According to GW (G0W0 from r2SCAN), HfSn4S10 in No. 12 has a computed smallest direct gap of 2.290 eV.
At the MVS level, Hg2Cd2Se3Te in No. 6 shows a computed smallest direct gap of 0.981 eV.
According to r2SCAN, PbBiF5 in No. 15 has a computed smallest direct gap of 4.060 eV.
According to HSE06, In3Al4P4As3 in No. 160 (at 2 GPa) has a computed smallest direct gap of 1.851 eV.
At the PBEsol level, BiTeF in No. 186 shows a computed smallest direct gap of 1.388 eV.
According to HISS+SOC, TlCdRhCl6 in No. 149 (+1% biaxial strain in the (10-10) plane, other dimensions held) has a computed smallest direct gap of 4.052 eV, an energy relative to the unstrained cell of 0.802 meV/atom and a mean in-plane stress, positive in tension of 0.437 GPa.
According to SCAN0, NaBaSb in No. 216 has a computed smallest direct gap of 2.904 eV.
According to HSE06, Cu2CdCl4 in No. 111 (on the lattice of Cu2ZnCl4) has a computed smallest direct gap of 2.612 eV.
According to B3PW91, CdZnS2 in No. 160 has a computed smallest direct gap of 2.715 eV.
At the DD-r2SCANH level, ZnHfN2 in No. 156 (+4.5% uniaxial strain along [0001]) shows a computed smallest direct gap of 3.404 eV.
According to HSE06, CuBr3 in No. 166 (on the lattice of AgBr3) has a computed smallest direct gap of 1.171 eV.
At the LC-ωPBE level, ScAlN2 in No. 115 (+2% biaxial strain in the (001) plane, other dimensions held) shows a computed smallest direct gap of 9.423 eV.